First-principles data

At the DFT-r2SCAN level, Hf4Ta2InPbB8 [P3m1] shows an area-weighted mean surface energy from the Wulff construction of 0.87 J/m^2, a surface area fraction of the dominant form on the equilibrium crystal shape of 76 %, a flatness of the Wulff construction of 5.86, an equilibrium crystal shape (ECS) elongation of 1, an equilibrium morphology sphericity of 0.56 and a 5 nm particle formation energy of -0.621 eV/atom.
At the QSGW level, changchengite (BiIrS) shows a lowest direct quasiparticle bandgap at the QSGW level of 1.65 eV.
At the RPBE level, a (001) slab of Ta2ReB2 [Pmmn] (remark: on (001), next to B and Ta) shows a RPBE activation energy for N2* dissociation of 0.49 eV and a RPBE energy of N2 fragments coadsorbed on neighboring sites of -3.74 eV.
According to r2SCAN+rVV10, RhCuGa2 [P4222] has a magnetization M of 0.00 μB/atom.
According to DFT-r2SCAN, Ag2HgGeS4 [I-42m] has an ion-clamped dielectric constant (r²SCAN) of 7.89.
According to DFT-r2SCAN, a (102) slab of LuY9Co8Al6 [Pm] has a surface energy per unit area of 1.10 J/m^2.
At the DFT-r2SCAN level, Mg3HgB6O13 [R3m] shows a bulk elastic modulus of 176 GPa.
At the DFT-r2SCAN level, Zn7Ge(SH)12Cl4 [C2] shows a magnetization M of 0.00 μB/atom.
According to r2SCAN+rVV10, a (11-24) slab of LiSr2CuAs2 [P-6m2] has a surface energy per unit area of 0.94 J/m^2.
At the DFT-r2SCAN level, Pt2In2O7 [Fd-3m] shows an average volume per atom of 11.3 Å³/atom.
According to DFT-r2SCAN, the (100) surface of α-AgVO3 [C2/c] (remark: perhaps lowered by a distortion) has a surface energy per unit area of 0.34 J/m^2.
At the r2SCAN+rVV10 level, Ag2CdGeTeSe3 [Cm] shows a mass per unit volume of 5.84 g/cm3, an E_hull (compound itself excluded from the hull) of 40 meV/atom and a crystal binding energy relative to isolated atoms of 3.08 eV/atom.
According to DFT-r2SCAN, Ni11Pt20Cu4Au4Zn3 [Cmmm] (remark: the magnetic order is undecided) has a magnetization M of 0.38 μB/atom.
According to HSE06 with spin-orbit coupling where it matters, averaged at 300 K, over all directions, ordered AlAs0.75P0.25 [I-42m] has an average hole effective mass (HSE06) of 0.60 m_e.
At the DFT-HSE06 level, Ga3AsS3 [Cmc21] shows a computed smallest direct band-gap energy E_g,dir of 2.57 eV and a bandgap calculated with spin–orbit coupling (SOC) of 2.56 eV.
According to DFT-r2SCAN, Rh2AlSn [P4/mmm] has a formation energy per atom of -0.68 eV/atom.
At the optB86b-vdW level, CuAu7(SeO3)8 [P1] shows a mass per unit volume of 6.63 g/cm3 and an E_hull (compound itself excluded from the hull) of 44 meV/atom.
At the DFT-r2SCAN level, the (103) surface of Ti2Fe4SnSi [P4/mmm] shows a surface energy per unit area of 2.24 J/m^2.
At the DFT-r2SCAN level, Ag3Mo2O8 [R-3m] shows a mass per unit volume of 5.57 g/cm3, an E_hull (compound itself excluded from the hull) of 48 meV/atom, a crystal binding energy relative to isolated atoms of 4.61 eV/atom and a N(E_F) of 0.26 per eV per atom.
According to DFT-r2SCAN, CsLuSc2Zr2N6 [P63/mmc] has a mass per unit volume of 6.66 g/cm3, an E_hull (compound itself excluded from the hull) of 25 meV/atom and a crystal binding energy relative to isolated atoms of 6.20 eV/atom.
According to r2SCAN+rVV10, Hf4In2C3Sb2 [P-3m1] has a mass per unit volume of 9.94 g/cm3, an E_hull (compound itself excluded from the hull) of 50 meV/atom, a crystal binding energy relative to isolated atoms of 6.26 eV/atom and a N(E_F) of 0.31 per eV per atom.
According to DFT-HSE06, chalcopyrite CuGaSe2 has a computed band-gap energy of 1.35 eV. In the lab, it shows a band gap of 1.68 eV (chalcopyrite).
At the r2SCAN+rVV10 level, KNaNb2Te4 [Pnnm] shows a mass per unit volume of 5.91 g/cm3, an E_hull (compound itself excluded from the hull) of 47 meV/atom and a crystal binding energy relative to isolated atoms of 3.97 eV/atom.
According to DFT-r2SCAN, Ca2Pd5O12 [P-1] has a magnetization M of 0.00 μB/atom.